{"compound": "Si: the Si(001) surface with 1 B, 2 Cl and 2 H added, structure a23942", "method": "PBEsol", "E − E_start [eV]": -0.07}